Calculated properties

## ZrTaCoSi2 (space group I-4m2)
mBEEF results
density of states within about 0.2 eV of the Fermi level: 0.479 states/eV per atom
spin polarisation near the Fermi level: 3.07 %
largest spin moment on one atom: 1.442 μB

## orthorhombic Mn5Cu (space group Cmmm)
DFT (r2SCAN) results
formation energy: 0.00 eV per atom

## MnFeCo3Ni2Pd (space group P-1)
DFT (PBEsol) results
theoretical band gap: 0.00 eV

## triclinic Cd8Mg2SeSTe8 (space group P1)
DFT (PBEsol) results
mean electron effective mass: 0.09 electron masses

## ZrFe2Sn (space group Fm-3m)
HSEsol results
theoretical smallest direct gap: 1.643 eV

## hexagonal TiZnSn (space group P6_3/mmc), on the lattice of TiZnAl
LDA (VWN) results
density of states within about 0.2 eV of the Fermi level: 1.041 states/eV per atom

## monoclinic IrGeTe4 (space group P2/m)
r2SCAN+rVV10 results
formation energy: -0.19 eV per atom

## rhombohedral Sn4WSe10 (space group R3m)
r2SCAN+rVV10 results
volume: 24.4 Å³ per atom

## tetragonal CoAu7Si2 (space group I4/mmm)
DFT (PBEsol) results
remark: doubtful
formation energy: 0.08 eV per atom

## tetragonal LuPb (space group I4_1/amd), on the lattice of UPb
PBEsol+SOC results
density of states within about 0.2 eV of the Fermi level: 0.340 states/eV per atom

## hcp Mn (space group P6_3/mmc), at 10 GPa, started as hcp
WC results
theoretical band gap: 0.00 eV
experiment: Mn (β, P4132) at ambient pressure: band gap = 0 eV (metallic, no gap)

## orthorhombic ordered Rb0.5Na2.5As (space group Immm)
DFT (r2SCAN) results
formation energy: -0.49 eV per atom

## tetragonal CBrN (space group I4mm), at 4 GPa
PET-OMat-S+D3(BJ) (machine-learned potential) results
volume: 19.6 Å³ per atom

## monoclinic MgCd3Hf4N8 (space group C2)
WC results
mean electron effective mass: 0.52 electron masses

## monoclinic WPSe5 (space group C2/c)
DFT (PBEsol) results
density of states within about 0.4 eV of the Fermi level: 0.454 states/eV per atom

## C51H33Cl3O4S4 (space group P1), at 2 GPa
r2SCAN+D3(BJ) results
remark: doubtful: the cell isn't fully relaxed
hole mass (harmonic mean over directions): 3.824 m_e